Simulation summary

Q: What does r2SCAN+rVV10 give for the reaction O-H* + butanal → O-(butanal·H)* on methylated amorphous SiO2 (a model of SiOCH), with 2.8 Si-CH3 and 1.4 OH per nm² (1.45 nm² cell) (remark: one patch of a glass that a learned potential made; the slab may have a lower form)?
A: The length of the new H-O bond in the product is 0.96 Å and the length of the new C-O bond in the product is 1.43 Å.

Task: estimate the r2SCAN+rVV10 result for the reaction Si(nBu)(OH)3 → C4H11O3Si* + H* (by O-H scission; Si(nBu)(OH)3 = butyltrihydroxysilane) on OH-terminated amorphous Al2O3 (7.2 OH nm⁻²) (surface cell area 1.11 nm²) (remark: one patch of a glass that a learned potential made; the slab has a lower form).
Answer: length of the new H-O bond in the product 0.99 Å and length of the new O-Al bond in the product 1.76 Å

Q: What does r2SCAN+rVV10 give for the reaction aniline → aniline* (which only swaps a proton with the surface) on amorphous TiO2 with 4.1 OH per nm² (1.46 nm² cell) (remark: one patch of a glass that a learned potential made; other bonds change too; the step only swaps a proton, and leaves the molecule whole)?
A: The length of the new H-O bond in the product is 0.96 Å and the length of the new N-Ti bond in the product is 2.27 Å.

Q: What does r2SCAN+rVV10 give for the reaction O-H* + MoOCl4 → O-MoCl4(OH)* on 4H-SiC(0001) with each outermost Si atom capped by a single OH (surface cell area 0.98 nm²) (remark: on the hexagonally stacked one of this polytype's two terraces)?
A: The length of the new H-O bond in the product is 1.04 Å and the length of the new Mo-O bond in the product is 1.95 Å.

Task: estimate the r2SCAN+rVV10 result for the reaction FC6H4NH2 → FC6H4NH2* (which only swaps a proton with the surface) on amorphous HfO2 with 6.7 OH per nm² (1.19 nm² cell) (remark: one patch of a glass that a learned potential made; other bonds change too; the step only swaps a proton, and leaves the molecule whole).
Answer: length of the new H-O bond in the product 0.96 Å and length of the new N-Hf bond in the product 2.46 Å